Computed values

Experiment gives GaN (P63mc) a defect level above the valence band of 160 meV (for Mg, acceptor). r²SCAN gives a $\mathrm{Mg_{Ga}}$ center in α-GaN (in its lowest form at each charge) (remark: not checked against measurements) a (0/-) acceptor level above the valence band of 0.17 eV, a pressure coefficient of the (0/-1) transition level relative to the valence band maximum of 1 meV/GPa and a pressure derivative of the (0/-1) level depth below the conduction-band minimum of 34 meV/GPa. DD-RSH-CAM gives a $\mathrm{In_{Y}}$ center in YAG (Al$_{5}$Y$_{3}$O$_{12}$) (Ia$\bar{3}$d) (remark: a charge may not be stable; the host's gap may be too wide) a (+/0) donor level above the valence band of 1.76 eV and a (+/0) donor level below the conduction band of 6.33 eV. HSE predicts that the $\mathrm{B_{Si}}$-$\mathrm{V_{N}}$ complex in beta-Si$_{3}$N$_{4}$ (in its lowest form at each charge) (remark: not checked against measurements) has a (2+/0) transition level above the valence band of 1.14 eV, a pressure coefficient of the (+2/0) transition level relative to the valence band maximum of -26 meV/GPa and a pressure derivative of the (+2/0) level depth below the conduction-band minimum of 40 meV/GPa. rev-vdW-DF2 gives cobalt atom replacing platinum in a free-standing 1T-PtS$_{2}$ monolayer (remark: such values missed their lab check) a (+/0) donor level above the valence band of -0.30 eV, a (+/0) donor level below the conduction band of 2.06 eV, a vacuum-referenced (+1/0) charge transition level of -6.87 eV, a (0/-) acceptor level above the valence band of 0.78 eV, a (0/-) acceptor level below the conduction band of 0.98 eV and a vacuum-referenced (0/-1) charge transition level of -5.78 eV. HSE gives F on O's site next to a vacancy of O in monoclinic HfO2 (P21/c) (in its lowest form at each charge) (remark: not checked against measurements) a (0/-) acceptor level above the valence band of 5.38 eV, a pressure coefficient of the (0/-1) transition level relative to the valence band maximum of 7 meV/GPa and a pressure derivative of the (0/-1) level depth below the conduction-band minimum of -7 meV/GPa. r²SCAN gives Ga_i in CDO (SiCOH), CH3/Si = 2/3 (mean over cells' lowest sites) (remark: not checked against measurements; the glass is a bond-switching model) a (+/0) donor level above the valence band of 4.34 eV. DD-RSH-CAM gives a $\mathrm{Sr_{Zr}}$ center in tetragonal ZrO$_{2}$ a (0/2-) transition level above the valence band of 2.24 eV and a (0/2-) transition level below the conduction band of 4.43 eV. r2SCAN+rVV10+SOC gives Sn adatom on free-standing monolayer GaS (remark: such values missed their lab check) a (2+/+) double donor level above the valence band of 0.03 eV, a (2+/+) double donor level below the conduction band of 2.78 eV, a vacuum-referenced (+2/+1) charge transition level of -6.47 eV, a (+/0) donor level above the valence band of 1.56 eV, a (+/0) donor level below the conduction band of 1.24 eV and a vacuum-referenced (+1/0) charge transition level of -4.93 eV. r2SCAN with HSE06 band edges predicts that a $\mathrm{P_{F}}$ center in CaF$_{2}$ (Fm$\bar{3}$m) (remark: the host's gap may be too narrow) has a (-/2-) double acceptor level above the valence band of 7.18 eV and a (-/2-) double acceptor level below the conduction band of 2.26 eV. r²SCAN gives O on C's site next to a vacancy of C in 3C-SiC (F-43m) (in its lowest form at each charge) (remark: not checked against measurements) a (2+/+) double donor level above the valence band of 0.95 eV, a pressure coefficient of the (+2/+1) transition level relative to the valence band maximum of -4 meV/GPa and a pressure derivative of the (+2/+1) level depth below the conduction-band minimum of 1 meV/GPa. rev-vdW-DF2 predicts that Sn at the Se site of monolayer SnSe in its puckered, phosphorene-type phase (free-standing) (remark: one charge is never the lowest in HSE06 (negative U); an unsure charge correction; such values missed their lab check) has a (2+/+) double donor level above the valence band of 0.07 eV, a (2+/+) double donor level below the conduction band of 0.94 eV and a vacuum-referenced (+2/+1) charge transition level of -4.46 eV. r2SCAN with HSE06 band edges gives a $\mathrm{W_{Sc}}$ center in ordered Sc$_{0.125}$Al$_{0.875}$N (Cm) (an ordered alloy) (remark: spin-orbit coupling matters here, and is left out; less sure for a partly filled d or f shell; a charge may not be stable; the host's gap may be too narrow) a (0/-) acceptor level above the valence band of 4.99 eV, a (0/-) acceptor level below the conduction band of 0.36 eV, a (-/2-) double acceptor level above the valence band of 5.04 eV and a (-/2-) double acceptor level below the conduction band of 0.31 eV. HSE gives La on B's site in BN (F-43m) (remark: not converged with the cell's size; less sure for a partly filled d or f shell; a charge may not be stable; the host's gap may be too narrow) a (2+/+) double donor level above the valence band of 0.20 eV and a (2+/+) double donor level below the conduction band of 5.59 eV. r2SCAN+rVV10+SOC predicts that Sb on Sn's site beside a vacancy of S in free-standing monolayer 1T-SnS2 (remark: such values missed their lab check) has a (0/-) acceptor level above the valence band of 1.83 eV, a (0/-) acceptor level below the conduction band of 0.13 eV and a vacuum-referenced (0/-1) charge transition level of -5.28 eV. r2SCAN+rVV10 with HSE06 band edges predicts that a $\mathrm{K_{Mo}}$ center in 2H-MoS$_{2}$ (P6$_{3}$/mmc) (remark: not converged with the cell's size; a lower state may be missing) has a (-/2-) double acceptor level above the valence band of 0.71 eV and a (-/2-) double acceptor level below the conduction band of 0.77 eV. DD-RSH-CAM gives Sr on Y's site in cubic Y2O3 (Ia-3) (on the 8a site with 6 O neighbours at a mean 2.28 Å) (remark: a lower state may be missing; the carriers may be the host's own; a charge may not be stable; the host's gap may be too wide; this method missed its lab check) a (+/0) donor level above the valence band of 1.12 eV and a (+/0) donor level below the conduction band of 5.97 eV.